{"formula": "ZnAg₂I₄", "sg": "Pmn2₁", "case": "Hg-on-Zn substitution, 1 in every 4 substituted", "xc": "PET-OMat-S (machine-learned potential)", "ΔE_sub [eV]": 0.90}
{"formula": "Zn₇MgS₅Se₃", "sg": "P3m1", "case": "P-on-S substitution (site 5 of 5), 1 in every 15 substituted", "xc": "SevenNet-l3i5 (machine-learned potential)", "ΔE_sub [eV]": 1.81}
{"formula": "RhGeTe", "sg": "Pbca", "case": "Bi-on-Te substitution, 1 in every 8 substituted", "xc": "r2SCAN", "ΔE_sub [eV]": 1.05}
{"formula": "ZnRh₅Sc₂B₂", "sg": "P4/mbm", "case": "Ga-on-B substitution, 1 in every 8 substituted", "xc": "PBEsol", "ΔE_sub [eV]": 1.27}
{"formula": "Ca2Pd4ZnGe3", "sg": "P-4m2", "case": "Ag substituting for Pd (site 1 of 3), 1 in 16", "xc": "rev-vdW-DF2", "remark": "doubtful: it includes the strain energy of another functional's geometry", "ΔE_sub [eV]": 1.05}
{"formula": "Al₂SrTe₄", "sg": "Cccm", "case": "Sn-on-Al substitution, 1 in every 8 substituted", "xc": "PBEsol+D3(BJ)", "remark": "doubtful: it includes the strain energy of another functional's geometry", "ΔE_sub [eV]": 1.11}
{"formula": "CuAg₂", "sg": "C2/m", "case": "Pd-on-Ag substitution (site 3 of 3), 1 in every 24 substituted", "xc": "HSE06", "ΔE_sub [eV]": -0.41}
{"formula": "VNbO₅", "sg": "Pnma", "case": "C-on-O substitution (site 3 of 4), 1 in every 20 substituted", "xc": "PBEsol", "ΔE_sub [eV]": 8.02}
{"formula": "TaGe", "sg": "P2₁3", "case": "Sn-on-Ge substitution, 1 in every 16 substituted", "xc": "MACE-MPA-0 (machine-learned potential)", "ΔE_sub [eV]": 0.96}
{"formula": "Hf3ZrS7Se", "sg": "Pm", "case": "Nb substituting for Hf (site 2 of 3), 1 in 6", "xc": "HSE06+D3(BJ)", "remark": "doubtful: it includes the strain energy of another functional's geometry", "ΔE_sub [eV]": 2.66}
{"formula": "Ni₃Mg₂B", "sg": "R3̄m", "case": "Al-on-Ni substitution, 1 in every 12 substituted", "xc": "LDA", "remark": "doubtful: it includes the strain energy of another functional's geometry", "ΔE_sub [eV]": 0.13}
{"formula": "beta-TeO₃", "case": "Ir-on-Te substitution, 1 in every 8 substituted", "xc": "HSE06", "ΔE_sub [eV]": 2.93}
{"formula": "Au₂Pt₃", "sg": "P3̄m1", "case": "Cd-on-Au substitution, 1 in every 14 substituted", "xc": "r²SCAN+SOC", "remark": "doubtful: it includes the strain energy of another functional's geometry", "ΔE_sub [eV]": -1.04}
{"formula": "Cu₂GeS₂Te", "sg": "Imm2", "case": "P-on-S substitution, 1 in every 10 substituted", "xc": "PET-OMAD-S (machine-learned potential)", "ΔE_sub [eV]": 0.82}
{"formula": "TeSe2", "case": "S substituting for Se in a sheet, 1 in 24", "xc": "PBEsol", "ΔE_sub [eV]": 0.03}
{"formula": "Ga₂CuSc", "sg": "P4/mmm", "case": "W-on-Sc substitution, 1 in every 8 substituted", "xc": "r2SCAN", "ΔE_sub [eV]": 1.77}
{"formula": "TiMo3Se3Te5", "sg": "P1", "case": "S substituting for Se (next to 1 Mo and 2 Ti), 1 in 6", "xc": "r2SCAN", "remark": "doubtful: it includes the strain energy of another functional's geometry", "ΔE_sub [eV]": -0.41}
{"formula": "Pd₃Ta", "sg": "P2₁/m", "case": "Ni-on-Pd substitution (site 4 of 4), 1 in every 24 substituted", "xc": "PET-OMat-S (machine-learned potential)", "ΔE_sub [eV]": 0.42}
{"formula": "Zn₂Ti₃O", "sg": "P4₁32", "case": "Al-on-Zn substitution, 1 in every 8 substituted", "xc": "PBEsol", "ΔE_sub [eV]": -0.45}
{"formula": "Co₃PdSiGe₃", "sg": "Cm", "case": "Cu-on-Pd substitution, 1 in every 4 substituted", "xc": "PET-OMat-S (machine-learned potential)", "ΔE_sub [eV]": 0.83}
{"formula": "Sn₄Pt₃La₂Mg", "sg": "C222", "case": "Zn-on-Sn substitution (site 3 of 3), 1 in every 12 substituted", "xc": "r2SCAN", "remark": "doubtful", "ΔE_sub [eV]": 0.75}
{"formula": "GaNi₂La₂", "sg": "C2/c", "case": "In-on-Ga substitution, 1 in every 6 substituted", "xc": "BEEF-vdW", "remark": "doubtful: it includes the strain energy of another functional's geometry", "ΔE_sub [eV]": 0.38}
{"formula": "NiIrCaP₂", "sg": "I4̄m2", "case": "Te-on-P substitution, 1 in every 10 substituted", "xc": "HSE06", "ΔE_sub [eV]": 0.79}
{"formula": "Hg₂Cd₂SSe₃", "sg": "Pm", "case": "Te-on-Se substitution (site 1 of 3), 1 in every 12 substituted", "xc": "HSE06", "remark": "doubtful: it includes the strain energy of another functional's geometry", "ΔE_sub [eV]": 0.27}